Crystal; Symmetry; Case; Method; Remark; Magnetic moment per atom [Bohr magnetons per atom]
MnGa2Se4 (manganese gallium selenide); I-42m, no. 121; -; PBEsol+SOC; -; 0.00
EuAg2Si2 (europium silver silicide); I4/mmm, no. 139; -; hybrid DFT (HSE06); -; 1.40
Fe2Rh intermetallic; Fd-3m, no. 227; -; DFT (PBEsol); -; 1.42
orthorhombic CuGeO3; Pmma, no. 51; -1.5% uniaxial strain along [010]; rVV10; not the ground state; 0.20
Sc2CoAg intermetallic; P4/mmm, no. 123; -; SOGGA; doubtful; 0.09
Co2GeS4; I-42m, no. 121; -; TM; -; 0.00
Fe4Pd5 intermetallic; I4/mmm, no. 139; -; hybrid DFT (HSE06); doubtful: it relaxed to a cell whose proportions differ from the given one's by over 8%; 1.71
Ag2CoSnS4; I-42m; -; r2SCAN+rVV10; not the ground state; 0.38
VTe4 (vanadium telluride); C2/c, no. 15; -; rVV10; -; 0.06
AlCoF6 (aluminum cobalt fluoride); R-3, no. 148; -; PBEsol+SOC; -; 0.50
SrMnGe; P4/nmm; -2% uniaxial strain along [001]; WC; -; 0.72
CaMo2O4 (calcium molybdenum oxide); I41/amd, no. 141; -; LDA+U; -; 0.00